DFT results

AuZn5 [P-62m], at 10 GPa by r2SCAN+SOC -> V/N 13 Å^3/atom
SrMnF6 [R-3m] by r2SCAN+rVV10 -> V/N 12 Å^3/atom
trigonal C₅Si₃TiW [#156] by LAK -> V/N 12 Å^3/atom
MgHg2ZnTe4 [Pmm2] by r2SCAN0 -> V/N 33 Å^3/atom